Computed values

Task: estimate the PBEsol on HSE06 geometries result for Ir on Al's site in wurtzite AlN (space group P63mc) (charge -1, spin 3/2, about C3v symmetry, nucleus: N with 3 Al at 1.84 Å and 1 Ir at 2.10 Å, 2.1 Å from the atom with the most spin).
Answer: ¹⁴N Fermi contact hyperfine constant 2.07 MHz, dipolar hyperfine coupling T of ¹⁴N (A∥ = A_iso + 2T) 0.88 MHz, ¹⁴N quadrupole coupling constant e²qQ/h 1.85 MHz and Voronoi spin population of the atom 0.172 electrons

Q: What does DD-PBE0 on HSE06 geometries give for a nearest-neighbor Si_B–O_N pair in boron nitride (BN) (space group F-43m, no. 216) (charge +1, spin 1/2, about Cs symmetry, nucleus: N with 3 B at 1.56 to 1.57 Å and 1 Si at 1.69 Å, 3.09 Å from the atom with the most spin, mean of 2 alike) (remark: this charge is never the stable one)?
A: The ¹⁴N Fermi contact hyperfine constant is 6.26 MHz, the dipolar hyperfine coupling T of ¹⁴N (A∥ = A_iso + 2T) is 1.10 MHz, the ¹⁴N quadrupole coupling constant e²qQ/h is -0.64 MHz and the Voronoi spin population of the atom is 0.022 electrons.

Task: estimate the PBEsol on HSE06 geometries result for a nearest-neighbor F_i–As_N pair in wurtzite gallium mononitride (space group P63mc, no. 186) (charge 0, spin 1/2, about Cs symmetry, nucleus: N with 4 Ga at 1.92 to 1.98 Å, 3.17 Å from the atom with the most spin) (remark: this charge is never the stable one).
Answer: ¹⁴N Fermi contact hyperfine constant 13.3 MHz, dipolar hyperfine coupling T of ¹⁴N (A∥ = A_iso + 2T) 5.09 MHz, ¹⁴N quadrupole coupling constant e²qQ/h 0.44 MHz and Voronoi spin population of the atom 0.101 electrons